Simulation summary

GaAu14Cu [Amm2] by r2SCAN -> closest Au–Ga contact distance 2.73 Å, closest Cu–Au contact distance 2.74 Å, nearest-neighbour Au–Au distance 2.84 Å
C3H10I3NO3Pb [C2] by r2SCAN+rVV10 -> closest H–O contact distance 0.97 Å, closest N–H contact distance 1.03 Å, closest H–C contact distance 1.09 Å, closest C–O contact distance 1.22 Å, closest H–I contact distance 2.58 Å, closest Pb–I contact distance 3.21 Å
Sn4In3ZnBa2 [P-4m2] by r2SCAN -> closest In–Sn contact distance 2.84 Å, closest Zn–Sn contact distance 2.92 Å, closest Ba–Zn contact distance 3.76 Å
C13H22O5 [P-1] by r2SCAN+rVV10 -> closest H–O contact distance 0.98 Å, closest C–H contact distance 1.09 Å, closest C–O contact distance 1.21 Å
AuSr2F6 [Cmce] by r2SCAN -> closest Au–F contact distance 2.11 Å, closest Sr–F contact distance 2.48 Å
CuAgF3 [C2/c] by r2SCAN+U -> closest Cu–F contact distance 1.89 Å, closest Ag–F contact distance 2.36 Å
FeBa2Cl6 [P21/c] by r2SCAN+U+rVV10 -> closest Fe–Cl contact distance 2.42 Å, closest Ba–Cl contact distance 3.08 Å
Bi3Au2Ag4 [C2/m] by r2SCAN -> nearest-neighbour Ag–Ag distance 2.83 Å, closest Ag–Au contact distance 2.86 Å, closest Au–Bi contact distance 2.92 Å, closest Ag–Bi contact distance 3.04 Å
Y12Co6Ni [Im-3] by r2SCAN -> nearest-neighbour Co–Co distance 2.16 Å, closest Y–Co contact distance 2.72 Å, closest Y–Ni contact distance 3.41 Å
Mo2InLaO8 [P-3m1] by r2SCAN+U -> closest Mo–O contact distance 1.72 Å, closest La–O contact distance 2.40 Å, closest In–O contact distance 2.92 Å
NiFr2Cl4 [I4/mmm] by r2SCAN+U+rVV10 -> closest Ni–Cl contact distance 2.37 Å, closest Fr–Cl contact distance 3.52 Å
Al3ZnPd4La2 [P-4m2] by r2SCAN -> closest Pd–Al contact distance 2.51 Å, closest Pd–Zn contact distance 2.57 Å, closest La–Zn contact distance 3.34 Å
Ga6Nd [P4/nbm] by r2SCAN -> nearest-neighbour Ga–Ga distance 2.45 Å, closest Nd–Ga contact distance 3.16 Å
Ir6Hf2B [Fm-3m] by r2SCAN -> closest Ir–B contact distance 2.07 Å, closest Hf–Ir contact distance 2.85 Å
Sn2Au2Mg2La [R-3m] by r2SCAN -> closest Mg–Au contact distance 2.77 Å, closest Au–Sn contact distance 2.81 Å, closest La–Sn contact distance 3.28 Å
ZnCu2O4 [P-1] by r2SCAN -> closest Cu–O contact distance 1.80 Å, closest Zn–O contact distance 1.95 Å
FeAl6Si2 [P-62m] by r2SCAN -> closest Fe–Al contact distance 2.45 Å, closest Al–Si contact distance 2.53 Å
Ga2CoTa6 [P-62m] by r2SCAN -> closest Ta–Co contact distance 2.46 Å, closest Ta–Ga contact distance 2.72 Å
CaYAl [P63/mmc] by r2SCAN -> closest Y–Al contact distance 3.06 Å, nearest-neighbour Ca–Ca distance 3.38 Å
PbRb2S2 [P21/c] by r2SCAN+rVV10 -> closest Pb–S contact distance 2.66 Å, closest Rb–S contact distance 3.27 Å
AuPd14Sc [P4/mmm] by r2SCAN -> nearest-neighbour Pd–Pd distance 2.76 Å, closest Pd–Au contact distance 2.78 Å, closest Sc–Pd contact distance 2.78 Å
ZnPd5Mg2 [Pbam] by r2SCAN -> closest Pd–Zn contact distance 2.57 Å, closest Mg–Pd contact distance 2.67 Å
IrRh3Sr2Ge4 [P-4m2] by r2SCAN -> closest Ir–Ge contact distance 2.45 Å, closest Rh–Ge contact distance 2.45 Å, closest Sr–Ge contact distance 3.29 Å
Pd2MgY3 [P4/mmm] by r2SCAN -> closest Y–Pd contact distance 2.99 Å, closest Y–Mg contact distance 3.34 Å
Sr5Se7 [P-1] by r2SCAN+rVV10 -> nearest-neighbour Se–Se distance 2.41 Å, closest Sr–Se contact distance 3.01 Å
TaSr2Li3N4 [Pnnm] by r2SCAN -> closest Ta–N contact distance 1.95 Å, closest Li–N contact distance 2.05 Å, closest Sr–N contact distance 2.60 Å
Cu2K2RbCl7 [I4/mmm] by r2SCAN+U+rVV10 -> closest Cu–Cl contact distance 2.32 Å, closest K–Cl contact distance 3.09 Å, closest Rb–Cl contact distance 3.38 Å
Y3MnC3 [Cmcm] by r2SCAN -> closest Mn–C contact distance 1.80 Å, closest Y–C contact distance 2.41 Å
GaNiCoNb [F-43m] by r2SCAN -> closest Co–Ga contact distance 2.58 Å, closest Nb–Co contact distance 2.58 Å, closest Nb–Ni contact distance 2.58 Å
Ca2AlSn2 [C2/m] by r2SCAN -> closest Al–Sn contact distance 2.78 Å, closest Ca–Sn contact distance 3.16 Å
YCrCl6 [C2] by r2SCAN+U+rVV10 -> closest Cr–Cl contact distance 2.36 Å, closest Y–Cl contact distance 2.63 Å
Rh7Ni3 [C2/m] by r2SCAN -> closest Ni–Rh contact distance 2.60 Å, nearest-neighbour Rh–Rh distance 2.62 Å